Calculated properties

HISS run on an O vacancy with added 2 H near the interface of SiO2 on GaN(1-100), 0.7 Å into the amorphous SiO2 from interface 1 (remark: one site in one model; includes a wider rearrangement of the stack; the same calculation in HSE06 missed its lab check) finished: Fermi level position above the GaN VBM where the stable charge state changes between +2 and 0 = 2.63 eV
r²SCAN with HSE06 band edges run on ordered ZnSe0.25S0.75 (P-43m), Li in an interstitial position (Li_i), atomically ordered alloy, growth limit most favourable to defect formation, lithium chemical potential of -1.29 eV measured from the element (remark: a lower state may be missing; not checked against measurements) finished: charge-state +1 formation energy (EF at the VB maximum) = -1.08 eV, charge-state -1 formation energy (EF at the VB maximum) = 5.44 eV, defect formation energy E^f for a mid-gap Fermi level = 0.43 eV
r²SCAN + one-dimensional multiphonon theory with HSE06 coupling run on zinc-blende silicon carbide, Mo-on-Si substitution (MoSi), total spin moment of 1 μB in the +1 charge state and 2 μB in the 0 charge state (remark: other routes probably dominate; such values missed their lab check badly, and real capture can be far faster) finished: direct NMP electron capture cross section, 300 K, charge state +1 = 1e-21 cm²
RPBE//r²SCAN+rVV10 run on FeF3(01-12) slab at its fivefold-coordinated site, reaction Fe* + 3 F* + 2 Al(CH3)3(g) → Fe vacancy + FeF(CH3)2(g) + 2 AlF(CH3)2(g) at a top Fe atom (originally bonded to 5 F), 1.33 nm² supercell (remark: r2SCAN+rVV10 missed its lab check on which materials etch) finished: overall reaction energy, normalized per atom removed = 0.68 eV
harmonic transition-state theory on RPBE//rev-vdW-DF2 run on the reaction NiCl2* → NiCl* + Cl* on Ni-terminated δ-Ni2Si(100) (axes b < a < c) precovered with 22.9 Ni per nm², 1.05 nm² cell (remark: no saddle was found on the path) finished: log10 of the reverse rate constant in s⁻¹ at 300 °C, per site at unit coverages = 10.6, log10 of the reactive uptake coefficient per gas-surface collision at T = 300 °C = 0.0
DD-PBE0 on HSE06 geometries run on cubic gallium arsenide, Ta in an interstitial position (Ta_i), charge +2, spin 3/2, about Td symmetry, nucleus: Ga with 4 As at 2.45 to 2.46 Å, 8.39 Å from the atom with the most spin, mean of 24 alike (remark: the isotropic part lacks core polarization) finished: isotropic hf interaction constant a of ⁶⁹Ga = 1.48 MHz, Ga-69 dipolar hyperfine constant A_dip (A∥ = A_iso + 2A_dip) = 0.13 MHz
r²SCAN-D4/SMD//B3LYP-D4 run on wet chemical oxidation of the Ge-Si bond in SiGe (cluster model Ge(SiH3)2(OH)-SiH3) by aqueous H2O2, 3 additional explicit water molecules, 1 M etchant, stepwise oxidation (remark: this method missed its lab check; ωB97M-V's barriers for Ge and SiGe are far above those from measured etch rates) finished: activation free energy at 25 °C (largest rise from the reactants or any earlier minimum) = 65.5 kJ mol⁻¹, log10 of the Eyring rate constant per bond (s⁻¹) at 25 °C and 1 M etchant = 1.3
LAK on r²SCAN geometries run on am-In2O3, O atom (bonded to 4 In at 2.10 to 2.49 Å) (the lower in coupling of 2 such), defect-free quenched configuration #6 (remark: such values missed their lab check; a learned potential made the glass) finished: C_Q (e²qQ/h) of ¹⁷O = 2.29 MHz
LAK on r²SCAN geometries run on In-Ga-Zn oxide (amorphous, 3:1:2 metal atomic ratio), In atom (bonded to 5 O; to 6 O without the defect; 2.59 Å from the defect) at an O vacancy (charge +2; the missing O was bonded to 2 In, 1 Ga and 1 Zn; nearest metals In at 1.9 Å, Ga at 2.0 Å, In at 2.6 Å, In at 2.9 Å and Zn at 3.2 Å) (remark: such values missed their lab check, which had only other elements; a learned potential made the glass; includes a lasting rearrangement of the glass) finished: nuclear quadrupole interaction constant C_Q(¹¹⁵In) = -267 MHz
r²SCAN+rVV10 run on Al(111) with 1/4 ML of substitutional Mg in the topmost layer (remark: the added element's arrangement is assumed) finished: vacuum work function = 3.83 eV
DD-PBE0 on HSE06 geometries run on anatase titanium dioxide, vanadium-on-Ti substitution, charge 0, spin 1/2, about Cs symmetry, nucleus: O with 2 Ti at 1.88 to 1.90 Å and 1 V at 2.08 Å, 2.08 Å from the atom with the most spin finished: ¹⁷O A_iso = 0.51 MHz, ¹⁷O anisotropic hfi parameter (A∥ − a)/2 = -2.96 MHz, oxygen-17 quadrupole coupling constant (QCC) = 1.60 MHz, Voronoi spin population of the atom = 0.017 electrons
PBEsol ΔSCF on r²SCAN+rVV10 geometries run on amorphous SiO2 bearing 4.1 fluorine atoms per square nanometer, surface Si atom (bonded to 4 O, and to N of the adsorbate; 1.4 Å below the adsorbate-free surface's top heavy atom) beside intact adsorbed HNMe2, coverage = 0.69/nm2 (remark: its lab check passed, but had no case like this; one small patch, and a learned potential made the glass; the surface is metastable, as it has a lower form) finished: Si 2p3/2 core-level binding energy (CLBE, from the surface's pre-adsorption vacuum level, aligned to one measured peak) = 109.21 eV, Si 2p3/2 relative binding energy (substrate line set to zero) = -0.04 eV
HSE06 run on Co-substituted wurtzite ZnO (4.17% cation-site substitution), fully relaxed, single Zn46Co2O48 SQS (remark: this method missed its lab check) finished: calculated bandgap (counting any defect levels) = 2.03 eV
harmonic transition-state theory on optB88-vdW//rev-vdW-DF2 run on the reaction CH3OH* → CH2OH* + H* on Si/Ti-terminated C54-TiSi2(131) (axes a < b < c) (remark: the same calculation in rev-vdW-DF2 missed its lab check on barriers; the barrier may be too low, as DFT didn't follow the whole path) finished: lg(k_fwd/s⁻¹) at 200 °C = 1.5, lg(k_fwd/s⁻¹) at 300 °C = 3.2, lg(k_fwd/s⁻¹) at 400 °C = 4.5, log10 of the reverse rate constant in s⁻¹ at 300 °C, per site at unit coverages = 6.4, log10 of the reactive uptake coefficient per gas-surface collision at T = 300 °C = -1.4
RPBE//r²SCAN+rVV10 run on initially bare Ge(100), with buckled dimers (p(2×2)), after adsorbing 1.6 I per nm², reaction I(g) → I(surface), 1.28 nm² cell (remark: r2SCAN+rVV10 missed its lab check on metals) finished: mean reaction energy between zero coverage and this coverage = -2.19 eV
rev-vdW-DF2 run on O loss from adsorbed HCOOH to give CHOH* and O* on Ir(211) after preadsorption of 1.6 C5H5 per nm², supercell area of 1.82 nm² (remark: not checked against measurements) finished: reaction energy relative to isolated adsorbed species, without coadsorbate interactions = -0.65 eV
HISS run on O_i near the a-Al2O3/a-In3GaZn2O8 interface, 1.4 Å deep in amorphous Al2O3 measured from interface 2, +2 state with 1 Al and 2 O neighbours, -2 state with 3 Al and 1 In neighbours (remark: one site in one model; shallow levels aren't counted; includes a wider rearrangement of the stack) finished: stable defect charge at EF − EV = 0, with EV that of a-In3GaZn2O8 = 2 e, defect charge state with the Fermi level at the conduction band edge of amorphous In3GaZn2O8 = -2 e
rev-vdW-DF2 run on bare Au(111), ordered monolayer of the phosphonic acid C11H26NO3P (R-PO(OH)2 → RPO3H* + ½ H2, R = 11-aminoundecyl), 4.58 molecules per nm², 1 per cell (remark: this kind of calculation missed its lab check; such tilts were far too large; without the herringbone reconstruction) finished: tail tilt angle θ from the surface normal = 39 deg
transition-state theory on r²SCAN+rVV10 run on β-Si3N4(0001), surface coverage 6.0 NH2 nm⁻² and 6.0 NH nm⁻², reaction Fe(CO)5 → Fe(CO)4* + CO (neutral ligand's displacement), 1.50 nm² supercell (remark: not checked against measurements) finished: log10 of the rate coefficient in s⁻¹ for crossing the barrier out of the adsorbed state at 300 °C = -0.4, log10 of the rate coefficient in s⁻¹ for crossing the barrier out of the adsorbed state at 400 °C = 1.6
harmonic transition-state theory on RPBE//rev-vdW-DF2 run on *CH3CH2OH → *CH3CHOH + *H on CO*-precovered Ru(0001), 9.8 CO* nm⁻², supercell area of 1.02 nm² (remark: includes a transfer of charge that depends on the cell, and is probably overstated; the barrier may be too high, as the path starts above the reactants' lowest state) finished: log10 of the reverse rate constant in s⁻¹ at 300 °C, per site at unit coverages = -4.3
r²SCAN+rVV10 run on 3-atom Bi cluster on clean Si(100), p(2×2) asymmetric-dimer reconstruction, most stable horizontal arrangement finished: minimum Bi–Bi distance within the cluster = 3.34 Å, shortest distance to a surface Si atom = 2.69 Å, net Bader charge of the cluster = 0.20 e, net Hirshfeld spin moment of the cluster = 0.8 μB, energy to detach the cluster from the support with its shape held frozen (positive if bound) = 7.71 eV
LAK on r²SCAN geometries run on In2O3 (Ia-3) with Se on 2.08% of the O sites (9.5×10²⁰ cm⁻³), periodic array of neutral dopants, at the undoped r2SCAN lattice, no spin-orbit coupling (remark: not checked against measurements) finished: energy of the lowest VBM-derived level in the doped crystal relative to the undoped VBM = -0.067 eV, weight of the lowest split VBM level in the spectral function = 24 %, shift caused by doping in the second lowest of the levels split from the top of the valence band = 0.003 eV, weight of the second-lowest split VBM level in the spectral function = 61 %
r²SCAN-D4//ωB97X-D3(BJ) run on gas-phase ligand exchange Mo(CH2CHCH2)Cp(CO)2 + TiCl4 → MoCpCl(CO)2 + Ti(CH2CHCH2)Cl3 (remark: not checked against measurements) finished: ΔHTS (298 K, singlet, step 2 of 2, vs. separated reactants) = 159.3 kJ mol⁻¹
r2SCAN run on amorphous In-Ga-O with In:Ga = 1:5, Ga atom (bonded to 4 O; 2.29 Å from the defect) at interstitial H (charge -1; as H on metal; nearest metals Ga at 1.6 Å, Ga at 2.3 Å, Ga at 2.4 Å, Ga at 2.9 Å and In at 3.2 Å) (remark: not checked against measurements; a learned potential made the glass; usually not the lowest form at this charge; without the cell's charged background, about 0.2 eV higher per unit of positive charge; with the core hole its sign may differ) finished: initial-state Ga 1s core-level binding energy shift relative to the Ga average in the defect-free film = 0.21 eV, ΔEB(Ga 1s, initial state) with respect to the same site in the defect-free cell = 0.36 eV
rev-vdW-DF2 run on reaction Hf(CH3)2Cp2* → Hf(CH3)Cp2* + CH3* on Hf/N-terminated HfN(100) (remark: this method missed its lab check; an adsorbed state has a lower form, perhaps behind a barrier) finished: activation energy from the adsorbed reactant = 0.74 eV
optB88-vdW//rev-vdW-DF2 run on Sc(Me-amd)3 adsorbed on Al/Sc-terminated Al3Sc(111) precovered with 6.9 CH3 per nm², 2.03 nm² cell, Me-amd: N,N'-dimethylacetamidinate (remark: a rough estimate, and no saddle; the path's top lies elsewhere) finished: energy barrier for the molecule to penetrate the adlayer, relative to the gas phase = 0.87 eV
DLPNO-CCSD(T)/CBS//B3LYP-D4 plus ωB97M-V/SMD solvation with no outer waters and a literature proton hydration energy run on aqueous hydrolysis step [TeO(C2O4)(OH)3]⁻ + H2O → [TeO(C2O4)(OH)4]²⁻ + H⁺, ligand, in any protonation state: oxalate (remark: the same calculation in ωB97M-V/SMD missed its lab check; the method's mean absolute error on like measurements is 4.4 log units) finished: pKa value at 25 °C = 10.9
r²SCAN on r²SCAN+rVV10 geometries run on Si0.5Ge0.5(100) with Si–OH and Ge–H on every dimer, alternating sides along the dimer row, F atom (in F6Mo; bonded to Mo; accepting an H bond from O; one of 5 alike) of reacted MoF6 (split into F5Mo (on Ge) and F (on Si)), coverage = 0.82/nm2 (remark: one random arrangement of the alloy; other products may be lower; less sure, as electrons probably drifted into a level that the hole pulls down) finished: QTAIM charge of F in the presence of the core hole, including the hole's charge = 0.00 e, ΔN_Bader of the adsorbate (core-hole state minus ground state, overestimates charge transfer) = 0.48
r²SCAN with half a core hole run on In-Ga-Zn oxide (amorphous, 1:3:2 metal atomic ratio), O atom (neighbours Ga at 1.82 Å (which has 4 O), Ga at 1.87 Å (4 O), In at 2.15 Å (5 O)), defect-free, melt-quenched sample 7, broadened by 1 eV, energy scale aligned to the experimental peak of ZnO (remark: such values missed their lab check; a learned potential made the glass) finished: oxygen K-edge XAS onset (0.25 Mb cross-section threshold) = 532.62 eV, intensity-weighted mean energy of the O K-edge absorption (528–548 eV) = 539.23 eV, position of the 1st of 3 absorption peaks at the O K edge = 534.6 eV, energy position of oxygen K-edge XANES peak 2 of 3 = 539.7 eV, O K-edge XANES peak position (peak 3 of 3) = 546.7 eV
optB86b-vdW on r²SCAN geometries run on titanium monosilicide (Pnma), Pt diffusing by the vacancy mechanism, substituting for Ti, with an Ti vacancy partner, cell setting b < c < a (remark: not checked against measurements; activation energies built on it missed their lab check) finished: diffusion barrier along [010] = 3.19 eV, upper bound on the 3D migration barrier = 3.66 eV, maximum saddle-point energy of the dopant-moving jumps, with the lowest dopant–vacancy pair as zero = 1.27 eV
rev-vdW-DF2 run on solid Cr(C6H7N)(CO)3 (C6H7N has SMILES Nc1ccccc1), molecular crystal, space group P-1, Z = 2 in the primitive cell (remark: this method missed its lab check on differences between like compounds; melting and decomposition are ignored; this method overstates metal-organics' vapor pressures, on average over tenfold; this functional's sublimation energies depend on the pseudopotentials) finished: decadic logarithm of the saturation pressure p_sat in Pa at 25 °C = -4.6, decadic logarithm of the saturation pressure p_sat in Pa at 125 °C = 0.6, decadic logarithm of the saturation pressure p_sat in Pa at 175 °C = 2.3, decadic logarithm of the saturation pressure p_sat in Pa at 225 °C = 3.6, T_sub at a vapor pressure of 1 Torr = 444 K
ωB97X-D3(BJ) run on the reactant complex of the gas-phase ligand exchange Zr(N(CH3)2)4 + Al(CH3)3 → Zr(N(CH3)2)3(CH3) + Al(N(CH3)2)(CH3)2, singlet finished: d(Zr–N) for the bond broken by the reaction = 2.30 Å, zirconium-nitrogen bond order from Mayer analysis for the bond that the reaction breaks = 0.46, d(Al–C) for the bond broken by the reaction = 2.01 Å, aluminum-carbon bond order from Mayer analysis for the bond that the reaction breaks = 0.96, distance between the Zr and C atoms that become bonded in the reaction = 2.87 Å, Mayer bond index of the Zr-C bond that the reaction creates = 0.20